InGa<sub>3</sub>Al<sub>3</sub>As<sub>7</sub> (R3m, No. 160); HSEsol; calculated lowest direct bandgap 1.000 eV
Pd<sub>2</sub>CuSn<sub>4</sub> (R-3m, No. 166), (10-10) plane strained biaxially by +1.6%; DFT-LDA; V/N 20.4 Å³/atom